* CaZnO2 (space group R-3m), (10-14) face: r2SCAN surface energy σ 0.6 J/m^2
* HfTi5N5 (space group C2/m): r2SCAN cell volume per atom 11 Å³ per atom
* Nb5Bi (space group P42/mmc): r2SCAN, for the best-conducting or the mean polarisation (remark: above a zero of ε1 at 0.52 eV that is too damped to count) lowest plasmon excitation energy (polarization-averaged or polarized along the best-conducting direction) 19.96 eV
* Hg5Te4S (space group R3m): r2SCAN+rVV10 visible light transmittance of a film 10 nm thick 38 %, plasmonic FOM (−Re ε/Im ε) at 1064 nm 0.00, optical reflectivity at a wavelength of 1064 nm 32 %, reflectance difference between polarizations at 1064 nm 0 points
* BiAuO2 (space group C2/c): r2SCAN net magnetization 0.0 μB per atom
* IrSbS (space group Pca21): r2SCAN bulk modulus B 153 GPa
* NaV3O5(PO4)2 (space group Pna21): r2SCAN+U modulus of rigidity (G) 23 GPa, Young's modulus E 57 GPa
* tetragonal AgInS2: r2SCANh computed direct band gap 1.47 eV, computed E_gap with SO coupling 1.46 eV, calculated density 4.85 g/cc, energy above the convex hull of competing phases -40 meV/atom [expt.: band gap = 1.87 eV (chalcopyrite, direct), band gap = 1.87 eV (tetragonal chalcopyrite), density = 5 g/cm³ (chalcopyrite, low-temperature form)]